With r²SCAN+rVV10, we obtain for Cd3Ge2Te3Se2 in R3m a magnetic moment of 0.00 μB/atom.

Calculations on GeWO4 in Pna21 with r²SCANh yield a magnetic moment of 0.00 μB/atom.

Calculations on RbK3Ta4O12 in P4/mmm with r2SCAN yield a magnetic moment of 0.00 μB/atom.

With PBEsol, we obtain for Ta5As4Se in P-6m2 a magnetic moment of 0.00 μB/atom.

Calculations on PtAl2Te4 in I4/m with HSE06+D3 yield a magnetic moment of 0.00 μB/atom.

With r²SCAN+rVV10, we obtain for LuHf7NiRh4Ir3Bi8 in R3m a magnetic moment of 0.00 μB/atom.

With r2SCAN, we obtain for Mn3Al3Si2N8 in P3m1 a magnetic moment of 0.00 μB/atom.

Calculations on NaLiB2C2 in P6_3/mmc with r2SCAN yield a magnetic moment of 0.00 μB/atom.